Calculated properties

DFT (PBEsol) predicts that TaIr2In [Fm-3m] has a volumetric mass density of 17.27 g/cm3, an average nearest-neighbor distance of 2.769 Å, a unit cell dimension a of 6.395 Å and an average of the 8 shortest interatomic distances from the Ir site of 2.769 Å.
DFT (r2SCAN) gives FeV [Pm-3m] (remark: doubtful) a DOS near EF (about ±0.4 eV) of 0.931 states/eV per atom, a spin polarization around the Fermi energy of 23.80 %, a Γ-point frequency of the computational cell's topmost phonon branch of 303.3 cm⁻¹ and a maximum spin magnetic moment on a single atom of 2.465 μ_B. In experiments on FeV (Pm-3m), the ordered moment is 0.9 μB (for Fe, ordered alloy, sublattice average, slight atomic disorder, neutron diffraction).
MACE-MPA-0 (machine-learned potential) gives BrClO₂Pb₂Zn [Cm] (remark: doubtful: it includes the strain energy of another functional's geometry) a formation energy of -1.32 eV/atom.
DD-PBE0 gives Br₂NbSe₂ [P-1] a calculated bandgap of 2.02 eV.